DFT results

We ran DD-r2SCAN on silicon-site chromium (CrSi) in 3C-silicon carbide (F-43m, No. 216) (minimum-energy configuration at every charge state) (remark: not checked against measurements) and found that its relaxation volume in charge state 0 is 2.9 Å^3, its formation energy sensitivity to equibiaxial tensile strain in the (001) plane for the defect with charge 0, ∂E_form/∂ε is -58 meV/% and its strain coefficient of the formation energy for uniaxial stress along [110], tension positive, charge state q = 0 is -31 meV/%.
When the manganese-vacancy pair (MnNi–VNi) in MnP-type nickel monosilicide (Pnma, No. 62) (most stable configuration on the diffusion path) is calculated with RPBE (remark: a rival form or path lies close; not checked against measurements), the defect relaxation volume is -3.5 Å^3.
We ran DD-r2SCAN on Li on Al's site next to a vacancy of N in wurtzite AlN (P63mc) (in its lowest form at each charge) (remark: not checked against measurements) and found that its charge-state -1 relaxation volume, Fermi level pinned to the valence band edge is 0.7 Å^3, its trace of the relaxation volume tensor for q = -1, EF at the CBM is -6.3 Å^3, its ∂E^f/∂ε_biax, (001) plane, tensile ε > 0, q = -1, EF = VBM is -149 meV/%, its strain derivative of the defect formation energy for uniaxial stress along [100] (tensile strain positive), charge state -1, EF at the VBM, minimum over defect orientations is -62 meV/% and its strain coefficient of the formation energy (tension positive) for uniaxial loading along [100] with free lateral relaxation, most positive over orientations, charge -1, Fermi level at EV is -36 meV/%.
We ran HSE06 on N on O's site next to a vacancy of O in wurtzite ZnO (P63mc) (in its lowest form at each charge) (remark: not checked against measurements) and found that its charge-state +2 relaxation volume, Fermi level pinned to the valence band edge is 15.3 Å^3, its trace of the relaxation volume tensor for q = +2, EF at the CBM is 20.4 Å^3, its ∂E^f/∂ε_biax, (001) plane, tensile ε > 0, q = +2, EF = VBM is -169 meV/%, its strain derivative of the defect formation energy for uniaxial stress along [100] (tensile strain positive), charge state +2, EF at the VBM, minimum over defect orientations is -63 meV/% and its strain coefficient of the formation energy (tension positive) for uniaxial loading along [100] with free lateral relaxation, most positive over orientations, charge +2, Fermi level at EV is -17 meV/%.